Formula, Symmetry, Case, Theory, Remark, Result
Sn0.37Hf0.63Se2, P-3m1, chemically disordered alloy, HSE, -, computed band gap with spin-orbit coupling 0.75 eV
beta-Ga2O3, -, Li in an interstitial position complexed with a S-for-O substitution (Li_i–S_O), r²SCAN, S_O–Li_i(+5) may not be converged, transition level above valence band (+5/+3) -0.06 eV
CsTmZnTe3, Cmcm, Zr on Tm's site, r2SCAN+rVV10 with HSE06 band edges, -, emission width at 300 K (hole capture at charge 0) 0.27 eV
Bi2MnSr, I4/mmm, La as a dilute alloying solute, r2SCAN+rVV10, it replaces Sr, heat of solution at saturation -0.02 eV; change of volume -4.1 Å³ per solute atom